First-principles data

G0W0@ωB97X-D3(BJ)//ωB97X-D3(BJ) predicts that gaseous Cu(nacnac)(CO) (name: carbonyl(N,N'-dimethyl-2,4-pentanediiminato)copper) (remark: not checked against measurements) has an EB of occupied level 13 (numbered from the HOMO, degenerate levels grouped) of 13.7 eV, an EB of occupied level 14 (numbered from the HOMO, degenerate levels grouped) of 13.8 eV, an EB of occupied level 15 (numbered from the HOMO, degenerate levels grouped) of 14.3 eV, an EB of occupied level 16 (numbered from the HOMO, degenerate levels grouped) of 14.5 eV, an EB of occupied level 17 (numbered from the HOMO, degenerate levels grouped) of 15.1 eV and an EB of occupied level 18 (numbered from the HOMO, degenerate levels grouped) of 15.4 eV.
G0W0@ωB97X-D3(BJ)//ωB97X-D3(BJ) predicts that gaseous Ti(NMe2)3(SMe) (name: tris(dimethylamido)(methanethiolato)titanium) (remark: not checked against measurements) has an EB of occupied level 13 (numbered from the HOMO, degenerate levels grouped) of 15.3 eV, an EB of occupied level 14 (numbered from the HOMO, degenerate levels grouped) of 15.6 eV, an EB of occupied level 15 (numbered from the HOMO, degenerate levels grouped) of 15.9 eV, an EB of occupied level 16 (numbered from the HOMO, degenerate levels grouped) of 19.0 eV, an EB of occupied level 17 (numbered from the HOMO, degenerate levels grouped) of 19.8 eV and an EB of occupied level 18 (numbered from the HOMO, degenerate levels grouped) of 22.8 eV.
G0W0@ωB97X-D3(BJ)//ωB97X-D3(BJ) predicts that gaseous ReO2(NMe2) (name: (dimethylamido)dioxorhenium) (remark: not checked against measurements) has an EB of occupied level 13 (numbered from the HOMO, degenerate levels grouped) of 17.0 eV, an EB of occupied level 14 (numbered from the HOMO, degenerate levels grouped) of 17.5 eV, an EB of occupied level 15 (numbered from the HOMO, degenerate levels grouped) of 21.6 eV, an EB of occupied level 16 (numbered from the HOMO, degenerate levels grouped) of 24.3 eV, an EB of occupied level 17 (numbered from the HOMO, degenerate levels grouped) of 27.9 eV and an EB of occupied level 18 (numbered from the HOMO, degenerate levels grouped) of 28.6 eV.
G0W0@ωB97X-D3(BJ)//ωB97X-D3(BJ) gives gaseous MoCl3(OMe) (name: trichloro(methoxo)molybdenum) (remark: not checked against measurements) an EB of occupied level 13 (numbered from the HOMO, degenerate levels grouped) of 13.6 eV, an EB of occupied level 14 (numbered from the HOMO, degenerate levels grouped) of 13.6 eV, an EB of occupied level 15 (numbered from the HOMO, degenerate levels grouped) of 13.6 eV, an EB of occupied level 16 (numbered from the HOMO, degenerate levels grouped) of 16.4 eV, an EB of occupied level 17 (numbered from the HOMO, degenerate levels grouped) of 16.5 eV and an EB of occupied level 18 (numbered from the HOMO, degenerate levels grouped) of 16.9 eV.
G0W0@ωB97X-D3(BJ)//ωB97X-D3(BJ) gives gaseous Nb(NEt2)2 (name: bis(diethylamido)niobium) (remark: not checked against measurements) an EB of occupied level 13 (numbered from the HOMO, degenerate levels grouped) of 14.3 eV, an EB of occupied level 14 (numbered from the HOMO, degenerate levels grouped) of 15.4 eV, an EB of occupied level 15 (numbered from the HOMO, degenerate levels grouped) of 15.7 eV, an EB of occupied level 16 (numbered from the HOMO, degenerate levels grouped) of 16.0 eV, an EB of occupied level 17 (numbered from the HOMO, degenerate levels grouped) of 18.7 eV and an EB of occupied level 18 (numbered from the HOMO, degenerate levels grouped) of 20.5 eV.
G0W0@ωB97X-D3(BJ)//ωB97X-D3(BJ) predicts that gaseous Nb(NtBu)F2 (name: (tert-butylimido)difluoroniobium) (remark: not checked against measurements) has an EB of occupied level 13 (numbered from the HOMO, degenerate levels grouped) of 15.6 eV, an EB of occupied level 14 (numbered from the HOMO, degenerate levels grouped) of 15.7 eV, an EB of occupied level 15 (numbered from the HOMO, degenerate levels grouped) of 15.7 eV, an EB of occupied level 16 (numbered from the HOMO, degenerate levels grouped) of 17.9 eV, an EB of occupied level 17 (numbered from the HOMO, degenerate levels grouped) of 22.5 eV and an EB of occupied level 18 (numbered from the HOMO, degenerate levels grouped) of 23.0 eV.
G0W0@ωB97X-D3(BJ)//ωB97X-D3(BJ) gives gaseous Si(nPr)(OMe) (name: methoxo(propyl)silicon) an EB of occupied level 13 (numbered from the HOMO, degenerate levels grouped) of 19.5 eV.
G0W0@ωB97X-D3(BJ)//ωB97X-D3(BJ) predicts that gaseous MnCl(CO)4 (name: tetracarbonylchloromanganese) (remark: not checked against measurements) has an EB of occupied level 13 (numbered from the HOMO, degenerate levels grouped) of 19.5 eV, an EB of occupied level 14 (numbered from the HOMO, degenerate levels grouped) of 19.8 eV, an EB of occupied level 15 (numbered from the HOMO, degenerate levels grouped) of 20.2 eV, an EB of occupied level 16 (numbered from the HOMO, degenerate levels grouped) of 23.7 eV and an EB of occupied level 17 (numbered from the HOMO, degenerate levels grouped) of 35.6 eV.